lithium hydrogen selenide (No. 9), uniaxially strained by +1.6% along [001] | optB88-vdW | energy relative to the unstrained cell: 0.350 meV/atom | uniaxial stress, positive in tension: 0.402 GPa
MgZn2O3 (No. 139), +1.5% isotropic strain within the (001) plane | r²SCAN-L | energy relative to the unstrained cell: 2.328 meV/atom | mean in-plane stress, positive in tension: 3.247 GPa
zinc-blende AlAs (F-43m), +2.4% shear strain between [001] and [110] | WC | energy relative to the unstrained cell: 2.111 meV/atom | shear stress: 1.230 GPa
Zn2SSe (No. 156), uniaxially strained by +0.75% along [0001] | DFT-LDA | energy relative to the unstrained cell: 0.358 meV/atom | uniaxial stress, positive in tension: 0.980 GPa
HgZnS2 (No. 33), +2% isotropic strain within the (001) plane | DFT (PBEsol) | energy relative to the unstrained cell: 6.570 meV/atom | mean in-plane stress, positive in tension: 2.354 GPa
MgGaAlSeS2Te (No. 1), biaxially strained by +1.6% in the (001) plane, cell otherwise fixed | r2SCAN meta-GGA | energy relative to the unstrained cell: 3.438 meV/atom | mean in-plane stress, positive in tension: 1.302 GPa
tricalcium tungstate (No. 14), +1.2% isotropic strain within the (100) plane | DFT (PBEsol) | energy relative to the unstrained cell: 2.696 meV/atom | mean in-plane stress, positive in tension: 2.815 GPa
InAl3PAs3 (No. 25), uniaxially strained by -2% along [010] | r2SCAN meta-GGA | energy relative to the unstrained cell: 3.373 meV/atom | uniaxial stress, positive in tension: -2.316 GPa
h-BN (P63/mmc), +3% shear strain between [11-20] and [1-100] | DFT-LDA | energy relative to the unstrained cell: 8.548 meV/atom | shear stress: 10.47 GPa
D023 Pd3In, +2% isotropic strain within the (100) plane | DFT (PBEsol) | energy relative to the unstrained cell: 6.987 meV/atom | mean in-plane stress, positive in tension: 3.343 GPa
Cd3ZnTe3S (No. 25), uniaxially strained by +2% along [001] | DFT (PBEsol) | energy relative to the unstrained cell: 1.039 meV/atom | uniaxial stress, positive in tension: 0.574 GPa
zinc telluride (No. 181), uniaxial ε_[0001] = +2.25%, ε⊥ = 0 | WC | energy relative to the unstrained cell: 3.647 meV/atom | uniaxial stress, positive in tension: 2.079 GPa
BaMg2O3 (No. 71), +0.8% isotropic strain within the (100) plane | DFT (PBEsol) | energy relative to the unstrained cell: 0.841 meV/atom | mean in-plane stress, positive in tension: 1.467 GPa
hcp aluminum (No. 194), shear strain of +3.6% between the [1-100] and [0001] directions | PET-OMAD-S (machine-learned potential) | energy relative to the unstrained cell: 0.756 meV/atom | shear stress: 0.385 GPa
MoPd4 (No. 87), +2% isotropic strain within the (001) plane | SevenNet-l3i5 (machine-learned potential) | energy relative to the unstrained cell: 3.465 meV/atom | mean in-plane stress, positive in tension: 1.717 GPa
zinc-blende aluminum nitride, uniaxially strained by -1.5% along [111] | DFT-LDA | energy relative to the unstrained cell: 3.176 meV/atom | uniaxial stress, positive in tension: -6.704 GPa